Calculated properties

Task: estimate the DFT-PBE result for PbTa2SiC2Ge2 in #3.
Answer: D_calc 8.231 g/cm3, average distance from each atom to its closest neighbor 2.166 Å, unit cell dimension a 5.227 Å, lattice parameter b 5.806 Å, cell parameter along the c axis 5.331 Å and lattice angle β of the conventional cell 107.1 deg

Task: estimate the DFT-PBEsol result for the (0001) facet of rhombohedral antimony (18.4 Å slab).
Answer: γ_surf 0.28 J/m²

Q: What does rev-vdW-DF2 give for the (11-20) facet of ScAuGe in #186 (4.3 Å slab)?
A: The density of states within about 0.2 eV of the Fermi energy is 0.489 states/eV per atom.

Q: What does DFT-PBE give for the (110) facet of TiCrN2 in #123 (8.3 Å slab)?
A: The density of states within about 0.2 eV of the Fermi energy is 0.299 states/eV per atom, the spin polarization near EF is 3.18 % and the largest local spin magnetic moment μ_spin is 2.878 μ_B.

Task: estimate the rigid-ion Morse (force field) result for the (100) facet of ordered Zr0.5Ti0.5O2 in #119 (7.8 Å slab).
Answer: γ_surf 1.76 J/m²

Q: What does r2SCAN+D3(BJ) give for a neutral missing tellurium atom (V_{Te}) (site 1 of 2) in Mo4S3Se3Te2 in #6 (24-atom supercell)?
A: The mean radial shift ⟨Δr⟩ of the defect's first neighbours (negative if inward) is -0.073 Å and the maximum host-atom displacement is 0.095 Å.

Q: What does DFT-r2SCAN give for a sulfur-for-nitrogen substitution (S_{N}) (site 6 of 6) in ordered In0.5Al0.5N in #8 (1-in-18 replacement)?
A: The unit cell dimension a is 12.36 Å, the lattice parameter b is 3.330 Å, the cell parameter along the c axis is 8.066 Å, the average bond length at the dopant site (4 nearest neighbors) is 2.389 Å and the volume change per atom is 3.748 %.

Task: estimate the revPBE result for a sheet of Bi4Te3S3 (remark: doubtful: it includes the strain energy of another functional's geometry).
Answer: mixing energy relative to isostructural Bi2Te3 and Bi2S3 sheets 41.91 meV atom⁻¹

Q: What does DFT-PBE give for a lead-for-hafnium substitution (Pb_{Hf}) in hexagonal hafnium diboride (12.5% Pb doping)?
A: The density of states within about 0.4 eV of the Fermi energy is 0.136 states/eV per atom.

Task: estimate the PET-OMat-S (machine-learned potential) result for the (001) facet of iron monoboride (FeB) in #62 (5.9 Å slab).
Answer: γ_surf 2.82 J/m²

Q: What does DFT-PBEsol give for KNdTe2 in R-3m?
A: The formation energy is -1.33 eV atom⁻¹.

Q: What does RPBE give for a neutral Ni vacancy in NiS in P42/mmc (32-atom cell, S-rich) (remark: doubtful: it includes the strain energy of another functional's geometry)?
A: The formation energy is 0.62 eV.